Computed values

## a bilayer of α-In2Se3-type Ga2Te3 (fourfold side down) in AbBcA CaAbC stacking, sites lettered from the bottom, anions in capitals
rev-vdW-DF2 with spin-orbit coupling results
remark: not checked against measurements; rough, as the gap is nearly or fully closed; a layer's own planes slip at some shifts, so it may keep its form only by symmetry
valence-band maximum (VBM) at Γ vs. vacuum above the slab: -5.160 eV
projected weight of the highest-energy valence band state on layer 1 from the bottom: 2 %
projected weight of the highest-energy valence band state on layer 2 from the bottom: 98 %
conduction band edge at M with respect to the vacuum level above the slab: -5.271 eV
layer-projected weight of the conduction band minimum (CBM) on layer 1 from the bottom: 72 %
layer-projected weight of the conduction band minimum (CBM) on layer 2 from the bottom: 28 %

## luzonite Ga3AlAs4, vanadium dopant on a Ga site, an ordered alloy
HSE results
remark: this method missed its lab check
max. stable charge state q: 0.00 e
lowest value of q among the stable charge states: -1 e